1. beta-trisilicon tetranitride in P63/m, Au_{i} defect, charge 0, spin 1/2, about C3h symmetry, nucleus: N with 3 Si at 1.73 to 1.74 Å, 5.42 Å from the atom with the most spin, mean of 6 alike: r2SCAN on HSE06 geometries (remark: in a test radical the isotropic part was over 25% off the all-electron value) ¹⁴N isotropic hyperfine coupling constant 0.97 MHz, axial part b of the ¹⁴N hyperfine interaction (A∥ = a_iso + 2b) 0.14 MHz
2. wurtzite gallium(III) nitride, Mn_{Ga} defect, charge -1, spin 5/2, about C3v symmetry, nucleus: N with 4 Ga at 1.95 to 1.96 Å, 3.23 Å from the atom with the most spin: r2SCAN on HSE06 geometries (remark: in a test radical the isotropic part was over 25% off the all-electron value) ¹⁴N isotropic hyperfine coupling constant 0.70 MHz, axial part b of the ¹⁴N hyperfine interaction (A∥ = a_iso + 2b) 0.20 MHz
3. sinoite (disilicon dinitride oxide), N_{O}–Vac_{O} center, charge 0, spin 1/2, about Cs symmetry, nucleus: N with 3 Si at 1.72 to 1.75 Å, 2.62 Å from the atom with the most spin, mean of 2 alike: r2SCAN on HSE06 geometries (remark: in a test radical the isotropic part was over 25% off the all-electron value) ¹⁴N isotropic hyperfine coupling constant 10.2 MHz, axial part b of the ¹⁴N hyperfine interaction (A∥ = a_iso + 2b) 3.72 MHz
4. wurtzite aluminium nitride, C_{N} defect, charge +2, spin 1/2, about Cs symmetry, nucleus: N with 1 C at 1.59 Å and 3 Al at 1.81 to 2.01 Å, 1.59 Å from the atom with the most spin: r2SCAN on HSE06 geometries (remark: this charge is never the stable one; the ground state is unsure; in a test radical the isotropic part was over 25% off the all-electron value) ¹⁴N isotropic hyperfine coupling constant 6.88 MHz, axial part b of the ¹⁴N hyperfine interaction (A∥ = a_iso + 2b) 5.26 MHz